DFT results

| Compound | Space group | System | Theory | Remark | Result |
|---|---|---|---|---|---|
| methyl-functionalized amorphous SiO2 (model of SiOCH) with 2.8 Si-CH3/nm² and 1.4 OH/nm² | - | reaction phenol → OPh* + H* (by O-H scission, opening one of the surface's Si-O bonds), cell footprint 1.45 nm², gas pressure set to 10 Pa | transition-state theory on optB88-vdW//r²SCAN+rVV10 | r2SCAN+rVV10 missed its lab check on sticking probabilities; one patch of a glass that a learned potential made; the slab may have a lower form | Arrhenius parameter E_a for the rate constant from the adsorbed state at 250 °C 1.16 eV; log k (base 10, k in s⁻¹) for the surface reaction from the adsorbed state at 250 °C 1.3; log10 of the reverse rate constant in s⁻¹ at 250 °C 3.3; log10 of the forward turnover frequency in s⁻¹ at 250 °C, neglecting the reverse reaction -3.0 |
| a-Al2O3 (7.2 F/nm²) | - | etch step *AlF2 + HF(g) → *AlF2-F + H (on 1 O) (HF splitting its H-F bond), initial bond lengths of the site's one Al: Al–F 1.65 and 1.72 Å, Al–O 1.79 and 1.82 Å, 1.11 nm² surface cell | HSE06-D3(BJ)//r²SCAN+rVV10 | one patch of a glass that a learned potential made; one site of one small amorphous model; the product has a lower form; the surface is metastable, as it has a lower form | calculated electronic band gap of the product-adsorbed thin slab, with surface states included 5.58 eV |
| transition state of the gas-phase reaction HfCp2Cl2 + Si(OH)(NH2)3 → Hf(OSi(NH2)3)Cp2Cl + HCl | - | singlet path; second reactant: a molecular model of a silanol on nitride; surface modeled: silicon nitride | ωB97X-D3(BJ) | - | incipient H–Cl bond distance 1.73 Å; Mayer's bond order for the nascent hydrogen-chlorine bond 0.36 |
| copper dialuminide | I4/mcm | freestanding 1.98-nm-thick (110)-oriented thin film, 19 atomic planes, Al termination top and bottom, bulk-truncated d_12(Al–Cu) = 0.77 Å, 300 K, I ∥ [1-1-1] | PBEsol on rescaled r²SCAN geometries | not checked against measurements | ballistic conductance per width G/W at -0.2 eV relative to the Fermi level 22.4 G₀/nm; ballistic conductance per width G/W at -0.1 eV relative to the Fermi level 22.5 G₀/nm; ballistic conductance per width G/W at +0.1 eV relative to the Fermi level 22.9 G₀/nm; ballistic conductance per width G/W at +0.2 eV relative to the Fermi level 21.9 G₀/nm |
| the gas-phase dissociation TiF3(NH3) → TiF3 + NH3 | - | - | r²SCAN-D4//ωB97X-D3(BJ) | not checked against measurements | dissociation energy at 0 K 0.85 eV |
| SiH2(NEt2)2 adsorbed on hydroxylated anatase TiO2(001), with 4.7 terminal OH per nm² | - | intact molecule, surface coverage 0.39 nm^-2 | RPBE-D3//r²SCAN+rVV10 | not checked against measurements; the real surface's reconstruction is left out; at best metastable, as a reacted form is lower in r2SCAN+rVV10 | adsorption energy E_ads (negative = exothermic) -0.96 eV |
| CCHCHCHC on the Si-terminated C49-TiSi2(021) surface (a < c < b) | - | - | r²SCAN+rVV10//rev-vdW-DF2 | the same calculation in rev-vdW-DF2 missed its lab check | formation energy with CH4(g) and H2(g) as reference states 6.55 eV |
| 1,3-cyclohexadiene dissociation (C6H8* → cyclo-CH2CHCHCHCHCH* + H*) on Mo(111) | - | chd: 1,3-cyclohexadiene | optB88-vdW//rev-vdW-DF2 | the same calculation in rev-vdW-DF2 missed its lab check | E_TS − E_IS, with the adsorbed reactant as initial state 0.33 eV; TS energy vs. gas-phase reactant -2.04 eV |
| hydroxylated monoclinic HfO2 (-111) facet with 2.3 terminal OH and 2.3 μ-OH groups per nm² | - | surface Hf atom (bonded to 6 O, and to Br of the adsorbate; 2.0 Å below the adsorbate-free surface's top heavy atom) beside reacted HBr (split into Br (on Hf) and H (on O)), at a coverage of 0.76/nm² | r²SCAN ΔSCF on r²SCAN+rVV10 geometries | its lab check passed, but had no case like this; other products may be lower; less sure for a transition metal in a compound | Hf 4f7/2 BE shift from the substrate signal 0.15 eV; Hf 4f7/2 core-level shift excluding final-state screening, relative to the same line of the substrate 0.15 eV; Hf 4f7/2 XPS shift due to final-state effects, measured from the substrate's own peak 0.00 eV |
| the reaction RhCl(PF3)2* + AlCl2* → Rh(PF3)2* + AlCl3* on Al/Rh-terminated RhAl(110) | - | - | r²SCAN+rVV10//rev-vdW-DF2 | the same calculation in rev-vdW-DF2 missed its lab check; a lower minimum lies just before the saddle; the top lies below the separated reactants or products | E_a relative to separately adsorbed reactants -0.13 eV |
| dimerized Si(100) (2×1) with a monolayer of Cl, one on each dimer atom | - | surface Si atom (bonded to 3 Si, and to C of the adsorbate; 1.9 Å below the adsorbate-free surface's top heavy atom) beside reacted AlEt3 (split into C4H10AlCl (with Cl from the slab, with no bond to the surface) and C2H5 (on Si)), at a coverage of 0.85/nm² | r²SCAN on r²SCAN+rVV10 geometries | other products may be lower | initial-state Bader charge of Si (no core hole) 0.92 e; Bader charge on Si in the core-hole state, including the charge of the hole -0.68 e |
| coherent epitaxial Re layer on clean TiC(100) | - | 1 monolayer | r²SCAN+rVV10 | - | WF 4.32 eV; shortest distance between the first layer and substrate C atoms 1.91 Å; Bader charge q per atom, first atomic layer -0.02 e; layer-resolved Hirshfeld spin moment per atom of the top layer, absolute value 0.58 μ_B; surface-layer d-band centre with respect to the Fermi level -0.50 eV |
| gas-phase reaction Al(CH3CH(CH3)O)Cl2 → Al(CH3CH(CH2)O)Cl + HCl | - | - | r²SCAN-D4//PBE0-D3(BJ) | not checked against measurements | heat of reaction, ΔH, at 298 K 247.6 kJ mol⁻¹ |
| gaseous WH2F2 | - | name: difluorodihydridotungsten | ωB97M-V//ωB97X-D3(BJ) | a ground state's spin is unsure | W 5d character of the added electron's orbital in the geometry-optimised anion 78 %; F 2p character of the added electron's orbital in the geometry-optimised anion 9 %; H 1s character of the added electron's orbital in the geometry-optimised anion 7 %; weight of the relaxed anion's excess-electron orbital outside the span of the occupied free-atom shells 4 %; rms radius of the added electron's orbital at the anion equilibrium geometry 1.4 Å |
| dissociative ionization channel e⁻ + [LiCl]2(g) → LiCl⁺(g) + LiCl(g) + 2 e⁻ | - | - | PBE0-D3(BJ)//ωB97X-D3(BJ) | not checked against measurements | 0 K thermochemical threshold energy 11.84 eV |
| surface reaction PH2_ads → PH_ads + H_ads on single-crystal Rh(111) | - | - | harmonic transition-state theory on optB88-vdW//rev-vdW-DF2 | the same calculation in rev-vdW-DF2 missed its lab check on barriers; the saddle is mainly another motion than the bond's breaking | base-10 logarithm of the forward reaction rate constant in s⁻¹ at 200 °C 11.8; base-10 logarithm of the forward reaction rate constant in s⁻¹ at 300 °C 12.0; base-10 logarithm of the forward reaction rate constant in s⁻¹ at 400 °C 12.1; log10 k_b (s⁻¹ per site, unit coverages) at 300 °C 6.6 |